## RuSi in #221, vacancy-assisted antimony migration, starting from an Sb_Ru–V_Ru pair, whose minimum-energy arrangement puts Sb on the Si sublattice
PBEsol on r2SCAN geometries results
remark: the same calculation in r2SCAN missed its lab check; may not be converged with the cell's size; an upper bound
activation energy of diffusion at a fixed vacancy concentration: 2.68 eV

## TaN in #189, vacancy-assisted rhodium migration, Ta-site substitutional–vacancy pair, vacancy also on the Ta site
PBEsol on r2SCAN geometries results
remark: the same calculation in r2SCAN missed its lab check; may not be converged with the cell's size
activation energy of diffusion at a fixed vacancy concentration: 3.64 eV

## TiSi2 in #63, vacancy-assisted indium migration, on the Si site, paired with a V_Si, axes a < c < b
RPBE on r2SCAN geometries results
remark: the same calculation in r2SCAN missed its lab check
activation energy of diffusion at a fixed vacancy concentration: 0.57 eV

## Mo3Si in #223, vacancy-assisted nickel migration, Mo-site substitutional–vacancy pair, vacancy also on the Mo site
PBEsol on r2SCAN geometries results
remark: the same calculation in r2SCAN missed its lab check; an upper bound
activation energy of diffusion at a fixed vacancy concentration: 1.68 eV

## PtAl2 in Fm-3m, Mn migration by the vacancy mechanism, on Al's site, paired with a vacancy of Al
r²SCAN results
remark: this method missed its lab check
activation energy of diffusion at a fixed vacancy concentration: 1.03 eV

## WSi2 in #139, vacancy-assisted iron migration, W-site substitutional–vacancy pair, vacancy also on the W site
RPBE on r2SCAN geometries results
remark: the same calculation in r2SCAN missed its lab check; may not be converged with the cell's size; an upper bound
activation energy of diffusion at a fixed vacancy concentration: 6.32 eV

## HfC in Fm-3m, Cr migration by the vacancy mechanism, on Hf's site, paired with a vacancy of Hf
PBEsol on r2SCAN geometries results
remark: the same calculation in r2SCAN missed its lab check; a lower path may be missing
activation energy of diffusion at a fixed vacancy concentration: 3.77 eV

## TaB2 in #191, vacancy-assisted yttrium migration, Ta-site substitutional–vacancy pair, vacancy also on the Ta site
r²SCAN results
remark: this method missed its lab check; the ideal crystal is unstable in this method
activation energy of diffusion at a fixed vacancy concentration: 6.22 eV